According to r²SCAN shifted to the HSE06 gap with spin–orbit coupling, AuNpO5 (C2/m) has a n (λ = 589 nm, E nearly ⊥ ab) of 2.53, a n(589 nm) at 9° from the a axis of 3.24 and a RI at 589 nm (along b) of 3.80.
At the r²SCAN shifted to the HSE06 gap level, Ba4Ti11O26 (P1) shows a principal refractive index at 589 nm (16° from b) of 2.18, a n(589 nm) at 5° from the a axis of 2.18 and a n (λ = 589 nm, E nearly ⊥ ab) of 2.25.
According to r²SCAN shifted to the HSE06 gap, Li2DyErS4 (P2/m) has an index of refraction for 589 nm light polarized perpendicular to the bc-plane of 2.36, a RI at 589 nm (along b) of 2.48 and a c-axis refractive index at 589 nm of 2.48.
According to r²SCAN+rVV10 shifted to the HSE06 gap, C8H14O4 (P21/c) has a n(589 nm) at 37° from the a axis of 1.56, an index of refraction at 589 nm for light polarized 40° from the c-axis of 1.60 and a RI at 589 nm (along b) of 1.62.
At the r²SCAN+U shifted to the HSE06 gap level, Mn2O3F (Cmcm) shows a refractive index at 589 nm for light polarized along a of 3.41, a RI at 589 nm (along b) of 3.23 and a c-axis refractive index at 589 nm of 3.11.
At the r²SCAN+rVV10 shifted to the HSE06 gap level, Cs2Ca2US6 (C2/m) shows a n (λ = 589 nm, E nearly ⊥ ab) of 2.20, a n(589 nm) at 5° from the a axis of 2.30 and a RI at 589 nm (along b) of 2.32.
According to r²SCAN shifted to the HSE06 gap, SrIrF6·2H2O (P21/c) has a refractive index at 589 nm nearly normal to the bc plane of 1.57, a RI at 589 nm (along b) of 1.58 and an index of refraction at 589 nm for light polarized 9° from the c-axis of 1.63.
According to r²SCAN+rVV10 shifted to the HSE06 gap, Sr2CaCl6 (P42/mnm) has an index of refraction at 589 nm for light polarized perpendicular to the c-axis of 1.63 and a c-axis refractive index at 589 nm of 1.66.
At the r²SCAN shifted to the HSE06 gap level, Li3AgO3 (P42/mnm) shows an index of refraction at 589 nm for light polarized perpendicular to the c-axis of 2.63 and a c-axis refractive index at 589 nm of 1.78.
At the r²SCAN shifted to the HSE06 gap level, AgCuF4 (P21/c) shows a n (λ = 589 nm, E nearly ⊥ ab) of 2.01, a n(589 nm) at 4° from the a axis of 3.34 and a RI at 589 nm (along b) of 3.63.
According to r²SCAN shifted to the HSE06 gap, CrPaO5 (C2) has a RI at 589 nm (along b) of 2.65, a c-axis refractive index at 589 nm of 2.74 and an index of refraction for 589 nm light polarized perpendicular to the bc-plane of 3.41.
According to r²SCAN+rVV10 shifted to the HSE06 gap, Nb3PoBr7 (P3m1) has an index of refraction at 589 nm for light polarized perpendicular to the c-axis of 2.76 and a c-axis refractive index at 589 nm of 3.21.
At the r²SCAN shifted to the HSE06 gap level, AgGeF6 (P-1) shows a principal refractive index at 589 nm (60° from b) of 1.49, a principal refractive index at 589 nm (34° from b) of 1.67 and an index of refraction at 589 nm for light polarized 46° from the c-axis of 1.69.
At the r²SCAN+U+rVV10 shifted to the HSE06 gap level, NaPbCrCl6 (P-31c) shows an index of refraction at 589 nm for light polarized perpendicular to the c-axis of 2.00 and a c-axis refractive index at 589 nm of 1.92.
At the r²SCAN+rVV10 shifted to the HSE06 gap level, C30H18O6 (P-1) shows a principal refractive index at 589 nm (52° from b) of 1.73, a n(589 nm) at 39° from the a axis of 2.06 and an index of refraction at 589 nm for light polarized 41° from the c-axis of 2.18.
At the r²SCAN+rVV10 shifted to the HSE06 gap level, C20H20MnN2O8 (P-1) shows a principal refractive index at 589 nm (31° from b) of 1.62, a n(589 nm) at 12° from the a axis of 1.80 and an index of refraction at 589 nm for light polarized 43° from the c-axis of 1.91.